DFT results

IrPt (P4/nmm), (001) surface, slab: large | learned potential, on a structure that it relaxed and DFT didn't | adsorption energy of H2O by a learned potential, on a structure that it relaxed and DFT didn't: -0.32 eV | adsorption energy of NH3 by a learned potential, on a structure that it relaxed and DFT didn't: -0.96 eV | adsorption energy of H2O less that of NH3 by a learned potential, on a structure that it relaxed and DFT didn't: 0.64 eV
Tl2NbV5O16 (P2_1/m), (100) slab | learned potential, on a structure that it relaxed and DFT didn't | adsorption energy of H2O by a learned potential, on a structure that it relaxed and DFT didn't: -0.63 eV